DFT results

tetragonal Al$_2$ZnCuLa [I$\bar{4}$m2, #119]; r2SCAN meta-GGA; formation energy -0.42 eV/atom
Ga2AlBP4 [Amm2], -3% uniaxial strain along [010]; r2SCAN meta-GGA; lowest optical phonon at the zone centre (negative if imaginary) 86.01 cm⁻¹